Simulation summary

Within PBE, the (010) facet of monoclinic Al3 As4 Ga1 [Cm, #8] (9.9 Å slab) is found to have an ionization energy of 5.36 eV.